Computed values

When a 5-atom Zn cluster on the β-Si3N4(10-10) surface with NH2 and NH groups at 4.5 and 4.5 per nm², respectively (unreacted with the surface) is calculated with PBEsol (remark: the same calculation in r2SCAN+rVV10 missed its lab check; the flat form isn't level), the energy difference between heaped or upright and flat-lying structures (former minus latter) is -1.33 eV.